Q: What does rVV10 give for C4H5N3O2 (No. 1)?
A: The theoretical minimum direct energy gap is 2.012 eV.